Calculated properties

formula	symmetry	case	method	computed bandgap [eV]
Al4Se3S	P3m1	on the lattice of Ga4Se3S	HSE06@PBE	1.7
Zr3SnO8	Pm-3m, #221	-	DFT (PBEsol)	0.4